First-principles data

formula, space group, method, shear modulus [GPa], Young's modulus [GPa]
F3Mn, No. 88, r2SCAN+U+rVV10, 27, 69